Simulation summary

| crystal | space group | system | functional | remark | result |
|---|---|---|---|---|---|
| Sr₃ScTi₂O₉ (strontium scandium titanium oxide) | P3̄m1 | O-site F (F_O) (next to 2 Ti), site fraction 1/18 | r²SCAN | - | cell parameter a 5.612 Å; length of lattice vector c 6.899 Å; average distance from the dopant site to its 2 nearest neighbors 2.171 Å; volume change per atom 0.304 % |
| Mg₆LaCu₂ intermetallic | P4/mmm | Cu-site Mn (Mn_Cu), 25% Mn-doped | DFT-LDA | doubtful: the k-mesh, or the interpolation on it, may be too coarse | near-Fermi-level density of states (DOS, window half-width ≈ 0.4 eV) 0.612 states/eV per atom; spin polarization P close to the Fermi level -12.95 % |
| AlZrTaO₆ (aluminum zirconium tantalum oxide) | P4₂nm | neutral O interstitial (Oᵢ), 36 atoms per supercell, pure elements as reference | r²SCAN | - | ΔE_f 1.40 eV |
| LaScAgGa intermetallic | F4̄3m | (110) face, thickness t = 10.1 Å | HISS | doubtful: it includes the strain energy of another functional's geometry | specific surface energy 1.06 J/m^2 |
| ordered Sn₀.₅Ge₀.₂₅Si₀.₂₅ | P2₁/m | (010) face, hydrogen-terminated film, 4.3 Å thick | vdW-DF2 | doubtful: it includes the strain energy of another functional's geometry | surface energy γ relative to the bulk crystal and gas-phase H₂ 0.400 J/m^2 |
| VMn₂Zn intermetallic | P4/mmm | neutral Zn antisite on the vanadium site (Zn_V), 32-atom supercell | r²SCAN | doubtful | near-Fermi-level density of states (DOS, window half-width ≈ 0.4 eV) 0.466 states/eV per atom; spin polarization P close to the Fermi level -4.70 %; net spin magnetisation per cell 37.65 μB; maximum spin magnetic moment on a single atom 3.555 μB |
| Mg₃Y₄Ru₂ intermetallic | P2/m | (110) face, thickness t = 6.8 Å | GGA-PBEsol | - | specific surface energy 1.17 J/m^2 |
| K2OsBr6 | I4/m | Fe substituting for Os, 1 in 4 | r²SCAN | - | near-Fermi-level density of states (DOS, window half-width ≈ 0.4 eV) 0.285 states/eV per atom; spin polarization P close to the Fermi level -98.64 %; net spin magnetisation per cell 12 μB; maximum spin magnetic moment on a single atom 3.997 μB |